Simulation summary

crystal, space group, case, theory, remark, result
the reaction N2H4* → 2 NH2* on Rh(211) precovered with 5.6 Cl per nm², -, 1.07 nm² cell, harmonic transition-state theory on r2SCAN+rVV10//rev-vdW-DF2, the same calculation in rev-vdW-DF2 missed its lab check on clean surfaces' barriers; any barrier to entering the layer is left out; the slab's lower magnetic state isn't used, "log10 of the reaction probability per collision from the gas (300 °C, if the layer doesn't block it) 0.0"
interstitial Ga near the interface of amorphous SiO2 on amorphous InGaZnO4 (model 2), -, "2.3 Å into the amorphous SiO2 from interface 2, bonded to 4 O at charge +3, bonded to 1 O at charge +1, Fermi level at the VBM of amorphous InGaZnO4, against α-Ga", r2SCAN meta-GGA, one site in one model; not checked against measurements, formation energy (charge +1) -1.50 eV
AlN, -, "Zr–Mg complex (Zr_Al–Mg_Al), energetically preferred configuration in each charge state", HSEsol, not checked against measurements, "relaxation volume (charge -1, Fermi level at the valence band top) 13.5 Å³; relaxation volume (charge -1, Fermi level at the conduction band bottom) 6.7 Å³; slope of the formation energy with tensile biaxial strain in the (001) plane (charge -1, Fermi level at the valence band top) -508 meV/%; slope of the formation energy with tensile strain under uniaxial stress along [100] (charge -1, Fermi level at the valence band top, minimum over orientations) -184 meV/%; slope of the formation energy with tensile strain under uniaxial stress along [100] (charge -1, Fermi level at the valence band top, maximum over orientations) -168 meV/%"
RhSi, P2_13, "unsupported nanowire of diameter 1.3 nm with its axis along [111], made, 84 atoms/cell, cell formula Rh42Si42", RPBE on rescaled r2SCAN geometries, partly reconstructed from the ideal cut, density of states at the Fermi level 0.453 states/(eV atom)
one Ta adatom at the triangular-microfaceted B step of the Ir(111) surface, -, -, transition-state theory on PBEsol with r2SCAN+rVV10's prefactor, the same calculation in r2SCAN+rVV10 missed its lab check on barriers, rate per path of hopping on the terrace (25 °C) 940 s⁻¹; rate per path of hopping on the terrace (100 °C) 74000 s⁻¹; rate per path of hopping on the terrace (250 °C) 1.1e+07 s⁻¹; rate per path of hopping on the terrace (400 °C) 1.7e+08 s⁻¹
"diamond(111), with one H on each top C atom, after replacing 9.1 H per nm² by Cl", -, "removal of one surface atom as CCl2(g), 0.88 nm^2 surface supercell", HSE06//r2SCAN+rVV10, not checked against measurements; an upper bound, "removal energy (at the easiest site found, with any ligands taken from the surface) 7.17 eV"
MgO, -, "Ti–Na complex (Ti_Mg–Na_Mg), charge 0, spin 1/2, about Cs symmetry, nucleus: O with 5 Mg at 2.11 to 2.13 Å and 1 Ti at 2.12 Å, 2.12 Å from the atom with the most spin", HSE06 hybrid DFT, -, principal ¹⁷O hyperfine value (smallest in size) 4.08 MHz; principal ¹⁷O hyperfine value (middle in size) 4.43 MHz; principal ¹⁷O hyperfine value (largest in size) -5.56 MHz; core-polarization part of the isotropic ¹⁷O hyperfine coupling 1.44 MHz
zircon-type ZrSiO4, -, "H interstitial defect (H_i), charge +1, C1 symmetry, local vibrational mode: the 3rd highest of 4, a bend or wag of H across its bond to O, in a phonon gap", r2SCAN meta-GGA, "its lab check passed, but had no case like this", isotope shift of the harmonic wavenumber (¹⁸O in place of ¹⁶O at an O 1.00 Å from the defect's H) -4.4 cm-1
amorphous phase of In-Ga-Zn-O with 1:4:1 cation stoichiometry, -, "O atom (bonded to 3 Ga at 1.86 to 1.91 Å), quenched sample no. 3, free of defects", LAK on r2SCAN geometries, such values missed their lab check; a learned potential made the glass, quadrupole coupling C_Q of ¹⁷O 4.95 MHz
amorphous GeSe2, -, "reaction Ge-Se + H2O → Ge-OH + H-Se of one molecule with one Ge-Se bond, at one 2.34 Å bond picked for a low transition state, with the attacked Ge bonded to 4 Se, and the leaving Se to 2 Ge at an angle of 103° to the bond", PBE0-D3(BJ) on r2SCAN+rVV10 geometries, the same calculation in r2SCAN+rVV10 missed its lab check on reaction energies; a learned potential made the glass, "reaction energy (from the free gas and the empty glass, negative if favourable) 0.26 eV"
GaP, -, "vacancy–Si complex (Va_P–Si_Ga), charge -1, spin 1/2, about C1 symmetry, nucleus: Si with 3 P at 2.32 to 2.36 Å, part of the defect, 3.49 Å from the atom with the most spin", DD-PBE0 on HSE06 geometries, "a lower, rearranged state exists", net spin on the atom (in its Voronoi cell) 0.051 electrons
amorphous ternary oxide containing gallium and zinc in a mole ratio of 1 to 1, -, "O atom (bonded to 4 Zn; 3.72 Å from the defect) at an O vacancy (charge +2; the missing O was bonded to 3 Ga; nearest metals Ga at 1.8 Å, Ga at 1.8 Å, Ga at 2.3 Å, Zn at 3.3 Å and Zn at 3.4 Å)", LAK on r2SCAN geometries, such values missed their lab check; a learned potential made the glass; includes a lasting rearrangement of the glass, quadrupole coupling C_Q of ¹⁷O 2.81 MHz
amorphous Si3N4 with 4.3 NH2/nm² and 4.3 NH/nm², -, "band of the scissor of NH2 bonded to Si (4 modes per cell) at the reacting site before the step N-H* + SiMe3(NMe2) → N-SiMe3* + HNMe2, supercell cross-section 1.2 nm²", r2SCAN+rVV10, "not checked against measurements; one small patch, and a learned potential made the glass", "infrared intensity (per cell, field normal to the surface) 97 km/mol"
Ru_i in a-SiOCN:H (11% H), -, "0 charge state, average over supercells", HSE06 on r2SCAN geometries, not checked against measurements; the glass is a bond-switching model; a saddle is unconfirmed; an electronic state is unsure; a lower path may be missing, barrier to migrate 10 Å from its lowest site 2.38 eV
clean W(110), -, "N atom (in C2H6N; bonded to 2 C, and to 2 W of the surface) of the adsorbed product of the step Ta(NMe2)5 → Ta(NMe2)4* + NMe2*, adsorbate coverage of 0.88 per nm²", r2SCAN ΔSCF on r2SCAN+rVV10 geometries, "its lab check passed, but had no case like this; the product may have lower forms", "core-level N 1s binding energy (from the Fermi level, calibrated to one measured line) 398.77 eV"
amorphous In-Ga-Zn oxide (In:Ga:Zn = 2:1:3), -, "O atom (bonded to 1 In and 3 Zn; 2.53 Å from the defect) at an O vacancy (charge 0; the missing O was bonded to 2 In and 2 Zn; nearest metals Zn at 1.4 Å, In at 1.8 Å, Zn at 1.9 Å, In at 2.5 Å and In at 3.5 Å)", LAK on r2SCAN geometries, such values missed their lab check; a learned potential made the glass, quadrupole coupling C_Q of ¹⁷O -1.24 MHz